crystal  symmetry  theory  remark  formation energy [eV per atom]
cubic Pd<sub>2</sub>NiSn  Fm-3m, cubic  r2SCAN  -  -0.3
hexagonal Sc<sub>4</sub>SnC<sub>2</sub>Sb  P-6m2, hexagonal  PET-OMAD-S (machine-learned potential)  -  -0.8
monoclinic Zn<sub>4</sub>TeSeCl<sub>4</sub>  C2/m, monoclinic  r²SCAN+D3(BJ)  -  -0.9
trigonal AuCu<sub>4</sub>In  P3m1, trigonal  PET-OMAD-S (machine-learned potential)  -  0.2
tetragonal KTlH<sub>2</sub>I<sub>4</sub>  I422, tetragonal  PBEsol  -  -0.7
tetragonal ordered NaCaP<sub>0.5</sub>As<sub>0.5</sub>  P4mm, tetragonal  LDA  -  -0.7
B2Ga2Al3As7  R3m  PET-MAD-S 1.6 (machine-learned potential)  -  -0.2
orthorhombic Cd<sub>4</sub>SnTe<sub>5</sub>  Imm2, orthorhombic  BEEF-vdW  -  -0.4
Ga5AlAs4N2  P3m1  PET-OMAD-S (machine-learned potential)  -  -0.2
trigonal Ba<sub>3</sub>SrTa<sub>2</sub>Se<sub>9</sub>  P-3m1, trigonal  MACE-MPA-0 (machine-learned potential)  -  -1.3
rhombohedral BaPdCdGa  R3m, rhombohedral  r2SCAN  -  -0.5
Ta2VRh  P4/mmm  PBEsol  -  -0.3
NbPt3  P63/mmc  OFR2  doubtful: it includes the strain energy of another functional's geometry  -0.7
tetragonal CaSnS<sub>2</sub>  P4/mmm, tetragonal  SCAN  -  -1.4
trigonal Th<sub>2</sub>NSbO  P3m1, trigonal  PBEsol  -  -2.1
tetragonal SrHgF<sub>4</sub>  P4/mmm, tetragonal  PBEsol  -  -2.7